First-principles data

With r2SCAN + SOC, we obtain for Tl2BaSnSe4 [No. 121] a spin-orbit-induced spin splitting in the valence band of 0.00 meV and a conduction-band spin splitting of 120 meV.
Calculations on C10H15CaNO9P2 [No. 2] with r2SCAN + SOC yield a spin-orbit-induced spin splitting in the valence band of 0.00 meV, a linear-in-k valence-band spin-splitting parameter of 0.00 eV Å, a conduction-band spin splitting of 0.00 meV and a SOC-induced spin-splitting parameter α (conduction band) of 0.00 eV Å.
With r2SCAN + SOC, we obtain for RbBiCu2Cl6 [No. 148] a spin-orbit-induced spin splitting in the valence band of 0.00 meV, a linear-in-k valence-band spin-splitting parameter of 0.00 eV Å, a conduction-band spin splitting of 0.00 meV and a SOC-induced spin-splitting parameter α (conduction band) of 0.00 eV Å.
Calculations on NaAcOsO6 [No. 149] with r2SCAN + SOC yield a spin-orbit-induced spin splitting in the valence band of 80 meV, a conduction-band spin splitting of 3 meV and a SOC-induced spin-splitting parameter α (conduction band) of 0.10 eV Å.
With r2SCAN + SOC, we obtain for C11H17ClO3Pd [No. 2] a spin-orbit-induced spin splitting in the valence band of 0.00 meV, a linear-in-k valence-band spin-splitting parameter of 0.00 eV Å, a conduction-band spin splitting of 0.00 meV and a SOC-induced spin-splitting parameter α (conduction band) of 0.00 eV Å.
With r2SCAN + SOC, we obtain for KAlS4 [No. 2] a spin-orbit-induced spin splitting in the valence band of 0.00 meV, a linear-in-k valence-band spin-splitting parameter of 0.00 eV Å, a conduction-band spin splitting of 0.00 meV and a SOC-induced spin-splitting parameter α (conduction band) of 0.00 eV Å.
Calculations on TlScIn2Cl6 [R-3] with r2SCAN + SOC yield a spin-orbit-induced spin splitting in the valence band of 0.00 meV, a linear-in-k valence-band spin-splitting parameter of 0.00 eV Å, a conduction-band spin splitting of 0.00 meV and a SOC-induced spin-splitting parameter α (conduction band) of 0.00 eV Å.
With r2SCAN + SOC, we obtain for Sr2GeTe4 [No. 11] a spin-orbit-induced spin splitting in the valence band of 0.00 meV, a linear-in-k valence-band spin-splitting parameter of 0.00 eV Å, a conduction-band spin splitting of 0.00 meV and a SOC-induced spin-splitting parameter α (conduction band) of 0.00 eV Å.
Calculations on BeThN2 [No. 63] with r2SCAN + SOC yield a spin-orbit-induced spin splitting in the valence band of 0.00 meV, a linear-in-k valence-band spin-splitting parameter of 0.00 eV Å, a conduction-band spin splitting of 0.00 meV and a SOC-induced spin-splitting parameter α (conduction band) of 0.00 eV Å.
With r2SCAN + SOC, we obtain for K3Sr2PaS6 [No. 12] a spin-orbit-induced spin splitting in the valence band of 0.00 meV, a linear-in-k valence-band spin-splitting parameter of 0.00 eV Å, a conduction-band spin splitting of 0.00 meV and a SOC-induced spin-splitting parameter α (conduction band) of 0.00 eV Å.
Calculations on ordered Ba0.5Sr0.5SeO3 [No. 148] with r2SCAN + SOC yield a spin-orbit-induced spin splitting in the valence band of 0.00 meV, a linear-in-k valence-band spin-splitting parameter of 0.00 eV Å, a conduction-band spin splitting of 0.00 meV and a SOC-induced spin-splitting parameter α (conduction band) of 0.00 eV Å.
With r2SCAN + SOC, we obtain for Rb5NaF6 [No. 12] a spin-orbit-induced spin splitting in the valence band of 0.00 meV, a linear-in-k valence-band spin-splitting parameter of 0.00 eV Å, a conduction-band spin splitting of 0.00 meV and a SOC-induced spin-splitting parameter α (conduction band) of 0.00 eV Å.
With r2SCAN + SOC, we obtain for AcWN3 [R3c] a spin-orbit-induced spin splitting in the valence band of 0.00 meV and a conduction-band spin splitting of 310 meV.
Calculations on La(SO4)Br [No. 12] with r2SCAN + SOC yield a spin-orbit-induced spin splitting in the valence band of 0.00 meV, a linear-in-k valence-band spin-splitting parameter of 0.00 eV Å, a conduction-band spin splitting of 0.00 meV and a SOC-induced spin-splitting parameter α (conduction band) of 0.00 eV Å.
Calculations on C5H6ClN3O [No. 62] with r2SCAN + SOC yield a spin-orbit-induced spin splitting in the valence band of 0.00 meV, a linear-in-k valence-band spin-splitting parameter of 0.00 eV Å, a conduction-band spin splitting of 0.00 meV and a SOC-induced spin-splitting parameter α (conduction band) of 0.00 eV Å.
With r2SCAN + SOC, we obtain for SnSeS [Pmn21] a spin-orbit-induced spin splitting in the valence band of 11 meV, a linear-in-k valence-band spin-splitting parameter of 0.19 eV Å, a conduction-band spin splitting of 0.00 meV and a SOC-induced spin-splitting parameter α (conduction band) of 0.06 eV Å.
Calculations on C36H30I2P2Pd [No. 2] with r2SCAN + SOC yield a spin-orbit-induced spin splitting in the valence band of 0.00 meV, a linear-in-k valence-band spin-splitting parameter of 0.00 eV Å, a conduction-band spin splitting of 0.00 meV and a SOC-induced spin-splitting parameter α (conduction band) of 0.00 eV Å.
With r2SCAN + SOC, we obtain for K2TiSi3O9 [No. 176] a spin-orbit-induced spin splitting in the valence band of 0.00 meV, a linear-in-k valence-band spin-splitting parameter of 0.00 eV Å, a conduction-band spin splitting of 0.00 meV and a SOC-induced spin-splitting parameter α (conduction band) of 0.00 eV Å.
Calculations on Cs5HI4 [No. 79] with r2SCAN + SOC yield a spin-orbit-induced spin splitting in the valence band of 0.00 meV and a conduction-band spin splitting of 0.00 meV.
With r2SCAN + SOC, we obtain for Sr2Ca3P4 [No. 14] a spin-orbit-induced spin splitting in the valence band of 0.00 meV, a linear-in-k valence-band spin-splitting parameter of 0.00 eV Å, a conduction-band spin splitting of 0.00 meV and a SOC-induced spin-splitting parameter α (conduction band) of 0.00 eV Å.
Calculations on C32H30N4O4 [No. 2] with r2SCAN + SOC yield a spin-orbit-induced spin splitting in the valence band of 0.00 meV, a linear-in-k valence-band spin-splitting parameter of 0.00 eV Å, a conduction-band spin splitting of 0.00 meV and a SOC-induced spin-splitting parameter α (conduction band) of 0.00 eV Å.
With r2SCAN + SOC, we obtain for CsYAs2S7 [No. 5] a spin-orbit-induced spin splitting in the valence band of 0.00 meV, a conduction-band spin splitting of 0.00 meV and a SOC-induced spin-splitting parameter α (conduction band) of 0.06 eV Å.
With r2SCAN + SOC, we obtain for Na2Tl2PtO6 [No. 12] a spin-orbit-induced spin splitting in the valence band of 0.00 meV, a linear-in-k valence-band spin-splitting parameter of 0.00 eV Å, a conduction-band spin splitting of 0.00 meV and a SOC-induced spin-splitting parameter α (conduction band) of 0.00 eV Å.
With r2SCAN + SOC, we obtain for Pb4O(PO4)2 [P21/c] a spin-orbit-induced spin splitting in the valence band of 0.00 meV, a linear-in-k valence-band spin-splitting parameter of 0.00 eV Å, a conduction-band spin splitting of 0.00 meV and a SOC-induced spin-splitting parameter α (conduction band) of 0.00 eV Å.